{"compound": "TiCo2Al", "space_group": "P4/mmm, no. 123", "system": "-0.8% uniaxial strain along [001]", "method": "PBEsol", "remark": "without LO-TO splitting", "highest phonon wavenumber at q = 0 (without LO–TO splitting) [cm^-1]": 411}